| crystal | symmetry | functional | result |
|---|---|---|---|
| Pd₄Au₃Ga(114) surface | I4/mmm | r2SCAN | surface formation energy 1.2 J/m2 |
| lithium lead iodide | R3̄ | r2SCAN | ΔH_f -1.0 eV per atom |